Formula & Symmetry & Case & Method & Remark & Result \\
\hline
hexagonal Ti2AlC & P6_3/mmc, #194 & N_{i} center, most stable site, N next to 3 Al and 2 Ti & r²SCAN & rough, from a coarse k-mesh & V_rel -0.3 Å^3 \\
rhombohedral LaAlO3 & R-3c & As migration by the interstitial mechanism, path: the lowest for long-range travel, charge -1 & GGA-PBEsol & depends on the cell's size; not checked against measurements & diffusion barrier 1.14 eV \\